crystal	system	method	principal component of A(¹⁴N) with the smallest absolute value [MHz]	¹⁴N principal hyperfine coupling constant (middle by magnitude) [MHz]	¹⁴N HFC tensor principal value of greatest magnitude [MHz]	core-polarization contribution to the ¹⁴N isotropic hyperfine coupling constant [MHz]
w-AlN	Va_{Al}-S_{N} associate, charge 0, spin 1, about Cs symmetry, nucleus: N with 3 Al at 1.88 to 1.89 Å, with the most spin, mean of 2 alike	HSE06	-3.58	-3.74	52.6	-18.6